rev-vdW-DF2 gives Hg3 In2 S6 (P3m1) (uniaxially strained by +2% along [11-20]) a unit cell dimension a of 4.115 Å, a c of 18.82 Å, a crystal density of 6.078 g/cm^3, a mean nearest-neighbour distance of 2.545 Å, a shortest S nearest-neighbour distance of 2.481 Å and a distance from S to its farthest first-shell neighbor of 2.760 Å.
DFT-LDA gives ReW2O9 (P-3m1) (-1% uniaxial strain along [11-20]) a unit cell dimension a of 5.339 Å, a c of 6.570 Å, a crystal density of 7.191 g/cm^3, a mean nearest-neighbour distance of 1.875 Å, a shortest Re nearest-neighbour distance of 1.869 Å and a distance from Re to its farthest first-shell neighbor of 1.871 Å.